| Crystal | Space group | System | Functional | Remark | Result |
|---|---|---|---|---|---|
| antifluorite dimagnesium germanide | Fm$\bar{3}$m | [001] axis strained uniaxially by +2% | HSE06+BSE | - | median photon energy hν for optical transitions 2.777 eV |
| orthorhombic Bi$_2$SeO$_6$ | Ccce | - | r²SCAN | - | median photon energy hν for optical transitions 6.974 eV |
| cubic dipotassium hexachlororhenate | - | - | GW (G0W0@r²SCAN) | not the ground state | median photon energy hν for optical transitions 11.54 eV |
| tetragonal Al$_4$As$_3$Sb | P$\bar{4}$m2 | - | DD-PBE0 | - | median photon energy hν for optical transitions 4.689 eV |
| Mg2PN3 | Cmc21 | -0.75% uniaxial strain along [001] | r²SCAN | - | median photon energy hν for optical transitions 9.985 eV; energy relative to the unstrained structure 0.354 meV per atom; σ (uniaxial, tension positive) -1.210 GPa |
| rhombohedral InSbSeTe$_2$ | R3m | - | TPSS | - | median photon energy hν for optical transitions 2.174 eV |
| orthorhombic CZGeSe | Pmn2$_1$ | - | r²SCAN | - | median photon energy hν for optical transitions 4.001 eV |
| monoclinic K$_2$TiBr$_4$I$_2$ | C2/m | - | r²SCAN | - | median photon energy hν for optical transitions 4.842 eV |
| rhombohedral Nb$_2$Os$_3$Sn$_2$ | R3m | - | PBEsol | - | median photon energy hν for optical transitions 2.568 eV |
| rhombohedral elemental sulfur | R$\bar{3}$ | - | rev-vdW-DF2 | - | median photon energy hν for optical transitions 4.801 eV |
| rhombohedral Li$_7$TaO$_6$ | R3 | +1.5% shear, axes [0001] and [11$\bar{2}$0] | PBEsol | - | median photon energy hν for optical transitions 8.466 eV; energy relative to the unstrained structure 0.477 meV per atom; shear stress 1.165 GPa |
| tetragonal Rb$_2$SnH$_5$F | I4mm | - | optPBE-vdW | - | median photon energy hν for optical transitions 7.322 eV |
| monoclinic CsKI$_2$O$_6$ | Pm | - | PBEsol | - | median photon energy hν for optical transitions 6.800 eV |
| rhombohedral Hf$_3$ZrSe$_8$ | R$\bar{3}$m | - | r²SCAN | - | median photon energy hν for optical transitions 3.589 eV |
| InGaAl4As4P2 | Cm | on the lattice of InGaAl4Sb4P2 | r²SCAN | - | median photon energy hν for optical transitions 4.043 eV |
| cubic La$_3$Cu$_3$Sb$_4$ | I$\bar{4}$3d | (110) in-plane biaxial strain of +1.5%, no out-of-plane cell relaxation | r²SCAN | - | median photon energy hν for optical transitions 2.369 eV; energy relative to the unstrained structure 5.631 meV per atom; half-trace of the in-plane stress tensor (compression negative) 2.468 GPa |
| orthorhombic elemental nitrogen | C222$_1$ | at 2 GPa | r²SCAN+D3(BJ) | - | median photon energy hν for optical transitions 11.36 eV |
| tetragonal LaBi$_2$O$_4$Cl | P4/mmm | +1% (001) biaxial strain | AM05 | - | median photon energy hν for optical transitions 5.952 eV |
| chalcopyrite silver aluminium diselenide | - | +1% [001] uniaxial strain, lateral dimensions fixed | r²SCAN | - | median photon energy hν for optical transitions 5.817 eV; energy relative to the unstrained structure 0.504 meV per atom; σ (uniaxial, tension positive) 0.692 GPa |
| rhombohedral CaLa$_2$HfO$_6$ | R$\bar{3}$ | - | MS2 | - | median photon energy hν for optical transitions 8.546 eV |
| cubic perovskite potassium metaniobate | - | [001] axis strained uniaxially by -1% | r²SCAN | - | median photon energy hν for optical transitions 5.563 eV; energy relative to the unstrained structure 1.761 meV per atom; σ (uniaxial, tension positive) -4.176 GPa |
| orthorhombic Y$_2$Ga$_4$ScAlN$_8$ | Amm2 | - | r²SCAN | - | median photon energy hν for optical transitions 6.448 eV |
| Pb2YNbO6 | C2/m | on the lattice of Pb2LaNbO6 | PBEsol | - | median photon energy hν for optical transitions 5.482 eV |
| tetragonal BaAgPO$_4$ | P$\bar{4}$2c | - | OFR2 | - | median photon energy hν for optical transitions 9.699 eV; ΔE vs. I$\bar{4}$ order 58.25 meV per atom |
| monoclinic MgPbHg$_6$Se$_8$ | Pm | - | r²SCAN | - | median photon energy hν for optical transitions 3.641 eV |
| tetragonal Ga$_4$P$_3$Sb | I$\bar{4}$2m | - | r²SCAN | - | median photon energy hν for optical transitions 4.338 eV |
| hexagonal LaCuO$_2$ | P6$_3$/mmc | - | PBEsol | - | median photon energy hν for optical transitions 6.209 eV; G$_{VRH}$ 26.25 GPa; isotropic Young's modulus in the Voigt–Reuss–Hill (VRH) scheme 72.99 GPa; C$_{11}$ 164.9 GPa; C$_{12}$ 72.59 GPa |
| AgAlO2 | P63/mmc | -1.2% biaxial strain in the (11-20) plane | TPSS | - | median photon energy hν for optical transitions 4.928 eV; energy relative to the unstrained structure 4.566 meV per atom; half-trace of the in-plane stress tensor (compression negative) -5.311 GPa |
| orthorhombic TaReTe$_4$ | Pmmn | - | HSE06 | - | median photon energy hν for optical transitions 3.549 eV |
| orthorhombic MgCdSe$_2$ | Amm2 | - | HSE06+BSE | - | median photon energy hν for optical transitions 5.160 eV |
| monoclinic MgSnSi$_2$O$_7$ | C2 | same cell size and shape as MgTiSi$_2$O$_7$ | PBEsol | - | median photon energy hν for optical transitions 11.32 eV |
| orthorhombic Ag$_2$HgSiS$_4$ | Pmn2$_1$ | (001) in-plane biaxial strain of -4.5%, no out-of-plane cell relaxation | r²SCAN | - | median photon energy hν for optical transitions 5.792 eV; energy relative to the unstrained structure 39.68 meV per atom; half-trace of the in-plane stress tensor (compression negative) -6.781 GPa |